Simulation summary

Within r²SCAN on HSE06 geometries, a defect pair of interstitial hydrogen and titanium incorporated on the hafnium sublattice in ferroelectric orthorhombic HfO2 (charge 0, spin 1/2, about C1 symmetry, nucleus: H with 1 O at 0.97 Å, 1 Ti at 2.30 Å and 1 Hf at 2.43 Å, part of the defect, 2.3 Å from the atom with the most spin) (remark: the electron may be partly the host's own) is found to have an A_iso(¹H) of 4.22 MHz, a ¹H anisotropic hyperfine constant b (A∥ = a + 2b) of 6.77 MHz and a net unpaired spin inside the atomic Voronoi polyhedron of 0.011 electrons.

V randomly substituted for Rh in Rh in #225 (2.9 per 100 lattice sites) was studied in PBEsol, where its atomic RMSD from ideal lattice sites equals 0.02 angstrom and its ε_max, largest principal strain against the volume-matched perfect crystal, in any cell, ±2 pp equals 0.1 %.

Within BEEF-vdW on rev-vdW-DF2 geometries, an ordered monolayer of the amine C18H39N (R-NH2 → RNH2*, R = octadecyl) on bare CoSi2(111), ending in a Si-Co-Si trilayer (remark: not checked against measurements; a small difference, which magnifies errors; at one density or more, not every molecule is bonded to the surface) is found to have an incremental reaction energy per added molecule (3.28 → 4.10 nm⁻², negative if exothermic) of -0.9 eV and an incremental reaction energy per added molecule (4.10 → 5.47 nm⁻², negative if exothermic) of 5.5 eV.

An O atom (bonded to 4 In; 3.82 Å from the defect) at interstitial H (charge +1; as a hydroxyl; nearest metals In at 2.7 Å, In at 2.7 Å, In at 2.7 Å, In at 3.2 Å and In at 3.8 Å) in amorphous In2O3 was studied in HSE06 on r²SCAN geometries (remark: such values missed their lab check; a learned potential made the glass; the structure isn't a minimum in HSE06), where its NQCC C_Q for ¹⁷O equals 2.49 MHz.

Within DD-r²SCAN, a defect pair of an oxygen vacancy defect and lithium incorporated on the gallium sublattice in monoclinic Ga2O3 (on the O site with 3 Ga neighbours at a mean 1.91 Å and the Ga site with 6 O neighbours at a mean 2.00 Å, net spin 1 μB at charge -1 and 0 μB at charge -2, in a metastable form at charge -2) (remark: one charge is never the lowest (negative U); such values missed their lab check) is found to have a Franck–Condon relaxation energy in charge state -1 after a vertical transition from charge state -2 of 2.06 eV and a Franck–Condon relaxation energy in charge state -2 after a vertical transition from charge state -1 of 1.41 eV.

Within HSE06-D3(BJ)//r²SCAN+rVV10 with a ωB97M-V cluster correction, the reaction NH3 → NH2* + H* (dissociative adsorption) on adsorbate-free α-quartz SiO2(0001) slab capped by siloxane linkages (1.44 nm² cell) (remark: not checked against measurements) is found to have a reactant adsorption energy (negative if bound) of -0.20 eV.

Within PBEsol on r²SCAN geometries, dissolved Pd in ZrC in Fm-3m (rich limits set by the pure elements or spontaneous vacancies, ignoring other compounds) (remark: not checked against measurements) is found to have an equilibrium activation energy for diffusion by the interstitial mechanism, relative to its most stable site (Zr-rich limit) of 5.54 eV and an equilibrium activation energy for diffusion by the interstitial mechanism, relative to its most stable site (C-rich limit) of 4.57 eV.

rutile GeO2 (P42/mnm) containing 2.2×10²¹ cm⁻³ substitutional W on Ge sites (6.25% site fraction) (periodic array of neutral dopants, at the undoped r2SCAN lattice, site symmetry mmm, no spin-orbit coupling) was studied in LAK on r²SCAN geometries (remark: not checked against measurements; another form is close in energy, and other methods may prefer it), where its theoretical band center of the lowest spin-majority impurity band in the band gap, measured from the valence band maximum equals 1.77 eV, its theoretical onset of the lowest majority-spin impurity band in the gap relative to E_VBM equals 1.66 eV, its theoretical top of the lowest majority-spin impurity band in the gap above the valence band edge equals 1.85 eV, its filling fraction of the lowest in-gap impurity band in the majority spin channel equals 100 %, its fraction on W of the lowest majority-spin impurity band in the gap equals 78 % and its tungsten-neighbour weight of the lowest majority-spin impurity band in the gap equals 7 %.

Within r²SCAN+rVV10, a shorted capacitor of polar (Pca21) Hf0.5Zr0.5O2 (001) on Ti-ended TiN(111) and under Ta(110) (8 cation planes thick, ordered alloy, rock-salt TiN and bcc Ta strained to fit the film, abrupt single-domain model, polarization counted from cubic fluorite, polarized toward the top interface, at the interface that the polarization points away from) (remark: not checked against measurements) is found to have a number of contacts per unit area between film Hf and electrode Ti atoms of 13.9 per nm², a shortest contact distance between film Hf and electrode Ti atoms of 2.95 angstrom and an interatomic distance averaged over Hf(film)···Ti(electrode) contacts of 3.47 angstrom.

An O atom (bonded to 2 Ga and 2 Zn; 2.44 Å from the defect) at interstitial H (charge -1; as H on metal; nearest metals Ga at 1.7 Å, Zn at 1.8 Å, Ga at 2.2 Å, Zn at 3.0 Å and Ga at 3.1 Å) in a-Ga-Zn-O (cation ratio Ga:Zn = 2:1) was studied in r2SCAN (remark: such values missed their lab check; a learned potential made the glass; usually not the lowest form at this charge), where its NQCC C_Q for ¹⁷O equals -3.41 MHz and its quadrupole asymmetry parameter η equals 0.32.

Within LDA, wz-AlN:Ca,Si with 16.7% Ca and 16.7% Si as percentages of all cation sites ((0001) film at 0% biaxial strain, one quasi-random Al32Ca8Si8N48 cell, uniform polarization reversal through the layered hexagonal structure) (remark: the same calculation in r2SCAN+rVV10 missed its lab check; real films switch at far lower fields) is found to have an E_c (intrinsic, max. path slope, forward) of 39.2 MV/cm and a backward intrinsic coercive field (maximum-slope estimate from the switching path) of 41.0 MV/cm.

Within r²SCAN with semicore states, an O atom (bonded to 3 In and 1 Zn at 2.03 to 2.27 Å) in amorphous In-Zn oxide (In:Zn = 1:3) (defect-free, quenched sample 5) (remark: such values missed their lab check; a learned potential made the glass) is found to have a NQCC C_Q for ¹⁷O of 1.63 MHz.

Al(dmap)Cl2 adsorbed on Al-terminated NiAl(100) (dmap: 1-dimethylamino-2-propoxide) was studied in detailed balance with unit sticking on optB88-vdW//rev-vdW-DF2 (remark: the same calculation in rev-vdW-DF2 missed its lab check on binding energies), where its log10(k_des/s⁻¹) at 200 °C equals -9.4, its log10(k_des/s⁻¹) at 300 °C equals -4.6 and its log10(k_des/s⁻¹) at 400 °C equals -1.2.

Within rev-vdW-DF2, HN(CH3)2/Pt(111) (remark: this method missed its lab check) is found to have a binding energy to the surface (negative if bound) of -1.51 eV and a ΔE_form with CH4, NH3 and H2 gases as the energy reference of 0.39 eV.

Bi_Ru in a-Ru50Ti50 (mean over sites) was studied in RPBE on r²SCAN geometries (remark: the same calculation in r2SCAN missed its lab check; a learned potential made the glass; some hops end in hardly any well; only 2 sites gave a value; sites were chosen for an easy hop of the host's atom), where its activation energy of the vacancy hop relative to that of Ru itself (difference in barriers minus vacancy binding) equals -0.98 eV.

Migration of the tantalum interstitial in 3C-SiC in #216 (path: the lowest for long-range travel, charge +4) was studied in HSE06 (remark: not checked against measurements), where its lowest principal value of the migration dipole tensor, P_saddle − ⟨P_ground⟩ with the ground state averaged over its orientations (positive when it dilates the lattice) equals -5.1 eV, its intermediate principal component of the activation elastic dipole, saddle point minus orientation-averaged ground state (positive if it expands the crystal) equals 3.1 eV and its largest eigenvalue of ΔP_ij = P_ij(saddle) − ⟨P_ij(ground state)⟩ averaged over orientations (positive for lattice expansion) equals 7.5 eV.

An O atom (bonded to 1 In and 2 Ga; 3.02 Å from the defect) at an O vacancy holding one H (charge -1; as H on metal; the missing O was bonded to 1 In and 2 Ga; nearest metals Ga at 1.3 Å, Ga at 2.0 Å, In at 2.2 Å, Ga at 3.5 Å and Ga at 3.6 Å) in a-In-Ga-O (cation ratio In:Ga = 1:5) was studied in r2SCAN (remark: such values missed their lab check; a learned potential made the glass; metals trap two of the electrons, and in HSE06 such forms are almost never as stable as charge +1), where its NQCC C_Q for ¹⁷O equals 3.73 MHz and its quadrupole asymmetry parameter η equals 0.27.

Within r2SCAN, a defect pair of titanium incorporated on the silicon sublattice and carbon incorporated on the silicon sublattice in β-Si3N4 (net spin 0 μB at charge 0 and 1 μB at charge -1, in a metastable form at charge 0) (remark: from an extrapolated curve; such barriers missed their lab check, and real ones can be far lower) is found to have a classical barrier to electron trapping by the defect in charge state 0, from configuration-coordinate curves of 2.17 eV.

an extra Ni atom in densified amorphous SiO2 (charge +2, Fermi level at mid-gap, mean over cells' lowest sites) was studied in r2SCAN (remark: not checked against measurements; the glass is a bond-switching model), where its heat of solution relative to bulk Ni equals 3.62 eV and its dissolution energy with respect to a free Ni atom equals -0.98 eV.

Within ωB97M-V//r²SCAN+rVV10, the ligand transfer O* + COF2 → O-COF* + F*, which hands F to a top Al atom (originally bonded to 3 O) on adsorbate-free amorphous Al2O3 (1.11 nm² cell) (remark: not checked against measurements; one patch of a glass that a learned potential made) is found to have an adsorption energy before reaction (negative if bound) of -1.42 eV and an energy of the product relative to the separated reactants of -2.24 eV.

the gas-phase reaction NiClF + HF → NiF2 + HCl was studied in PBE0-D3(BJ)//ωB97X-D3(BJ) (remark: the same calculation in ωB97M-V missed its lab check on transition metals' reaction enthalpies), where its enthalpy change from reactants to products at 298 K equals 51.6 kJ mol⁻¹.

Within r2SCAN, an O atom (bonded to 2 Ga and 1 Zn; 3.19 Å from the defect) at interstitial H (charge -1; as H on metal; nearest metals Zn at 1.6 Å, Ga at 2.1 Å, Ga at 2.4 Å, Zn at 3.0 Å and Zn at 3.1 Å) in amorphous Ga-Zn oxide (Ga:Zn = 1:1) (remark: not checked against measurements; a learned potential made the glass; usually not the lowest form at this charge; without the cell's charged background, about 0.2 eV higher per unit of positive charge; with the core hole its sign may differ) is found to have an O 1s XPS binding energy shift (initial-state approximation) referenced to the mean of all O sites in the defect-free film of -0.55 eV and a ΔE_B(O 1s, initial state) with respect to the same site in the defect-free cell of -0.03 eV.

Interstitial silver in cubic Sc2O3 was studied in DD-RSH-CAM (remark: a lower state may be missing; the guest may have taken a host atom's site; less sure for a partly filled d or f shell; the host's gap may be too wide; this method missed its lab check), where its ε(1+/1−) − E_v equals 5.61 eV and its E_c − ε(1+/1−) equals 1.66 eV.

A surface Mo atom (bonded to 10 Mo, and to 2 C of the adsorbate; level with the adsorbate-free surface's top heavy atom; one of 2 alike) beside intact adsorbed HfCp(NMe2)3 on bare Mo(110) (coverage 0.89 per nm²) was studied in PBEsol ΔSCF on r²SCAN+rVV10 geometries (remark: its lab check passed, but had no case like this; partly dissociated, with a bond stretched by over 18%), where its BE(Mo 3d5/2) relative to the Fermi edge with single-line experimental calibration equals 227.60 eV and its XPS chemical shift of Mo 3d5/2 from the substrate component equals -0.30 eV.

Within HISS + transition-state theory with a kT/h prefactor, a near-interface O vacancy at Al2O3 on cation-terminated In0.5Ga0.5As(001) (0.0 Å into the amorphous Al2O3 from interface 2, the lower cation-terminated (001) face of In0.5Ga0.5As against Al2O3, total charge +1, reaction: H in the O vacancy → the vacancy + H on a nearby anion) (remark: one path at one site in one model; not checked against measurements) is found to have a log10 of the ZPE-corrected forward rate constant in s⁻¹ at 125 °C of -12.1 and a log10 of the ZPE-corrected forward rate constant in s⁻¹ at 400 °C of -1.7.

Within DD-PBE0 on HSE06 geometries, a defect pair of a boron vacancy defect and carbon incorporated on the boron sublattice in BN in #216 (charge -1, spin 1/2, about Cs symmetry, nucleus: N with 4 B at 1.56 to 1.59 Å, 2.43 Å from the atom with the most spin) is found to have a ¹⁴N Fermi contact hyperfine constant of 7.59 MHz, a nitrogen-14 anisotropic hyperfine parameter (A∥ − a)/2 of 2.43 MHz, a ¹⁴N NQCC of 0.08 MHz and a net unpaired spin inside the atomic Voronoi polyhedron of 0.038 electrons.

Within DD-PBE0 on HSE06 geometries, a defect pair of sulfur incorporated on the arsenic sublattice and nitrogen incorporated on the arsenic sublattice in cubic GaAs (charge 0, spin 1/2, about Cs symmetry, nucleus: Ga with 1 N at 2.08 Å, 2 As at 2.55 Å and 1 S at 2.72 Å, with the most spin) (remark: this charge is never the stable one; probably depends on the cell's size; the isotropic part lacks core polarization) is found to have an isotropic hf interaction constant a of ⁶⁹Ga of 2077 MHz and a Ga-69 dipolar hyperfine constant A_dip (A∥ = A_iso + 2A_dip) of 15.2 MHz.

MgZnO2:H (space group Pmc2₁) with H substituting 6.25% of O, [H_O] = 2.6×10²¹ cm⁻³ (ordered alloy, periodic array of neutral dopants, site beside 2 Mg and 2 Zn, at the undoped r2SCAN lattice, site symmetry m, no spin-orbit coupling) was studied in r2SCAN (remark: the same calculation in HSE06 missed its lab check; another form is close in energy, and other methods may prefer it), where its theoretical bandgap shift upon doping, measured between the host-like band edges equals 0.523 eV.

A Ga atom (bonded to 5 O; to 4 O without the defect; 2.61 Å from the defect) at interstitial H (charge +1; as a hydroxyl; nearest metals Ga at 2.5 Å, In at 2.6 Å, Ga at 2.6 Å, In at 2.7 Å and In at 2.8 Å) in amorphous In-Ga-Zn oxide (In:Ga:Zn = 3:2:1) was studied in LAK on r²SCAN geometries (remark: such values missed their lab check; a learned potential made the glass; the sign means little, as η is near 1), where its ⁷¹Ga quadrupolar coupling constant C_Q equals 7.1 MHz.

Within r2SCAN, an In atom (bonded to 5 O and 1 H; to 5 O without the defect; 2.02 Å from the defect) at an O vacancy with one H 2.4 Å away (charge -1; as H on metal; the missing O was bonded to 1 In and 2 Ga; the metals nearest to the vacant site are Ga at 1.3 Å, In at 1.9 Å, Ga at 2.2 Å, Ga at 3.6 Å and In at 3.6 Å) in amorphous In-Ga oxide (In:Ga = 1:1) (remark: such values missed their lab check, which had only other elements; a learned potential made the glass; metals trap two of the electrons, and in HSE06 such forms are almost never as stable as charge +1) is found to have a ¹¹⁵In quadrupolar coupling constant C_Q of 272 MHz and a quadrupole asymmetry parameter η of 0.18.

Within r2SCAN, interstitial hydrogen close to the interface between HfO2 and GaN(0001) (2.4 Å into the GaN from interface 2, the N face, (000-1), of GaN against HfO2, bonded to 1 N at charge +1, bonded to 3 Ga at charge -1) (remark: one site in one model; shallow levels aren't counted; its depth differs with its charge) is found to have a q (E_VBM ≤ E_F ≤ E_CBM, GaN) of 1 e.

Within r²SCAN+rVV10 + harmonic transition-state theory on rescaled rev-vdW-DF2 geometries and vibrations, N out-diffusion at Al-terminated Al3Ti(110) (1.4 N atoms/nm², from its most stable site up to 2.15 Å deep to that on the surface) (remark: not checked against measurements) is found to have a log10 of the rate coefficient in 1/s at 200 °C of 1.4, a log10 of the rate coefficient in 1/s at 300 °C of 3.4 and a log10 of the rate coefficient in 1/s at 400 °C of 4.8.